We ran DFT-PBEsol on substitutional Cl on Cu sites at the (101)[010] symmetric tilt grain boundary of θ-phase CuAl₂ (one solute atom per 0.92 nm²) (remark: not checked against measurements; a lower structure of the clean boundary exists; may depend strongly on the coverage; the solute relaxes over 1 Å off that site) and found that its segregation energy from its most stable form, off the lattice sites beside an empty Cu site, in bulk CuAl2 (negative if bound) (most stable site) is -1.01 eV.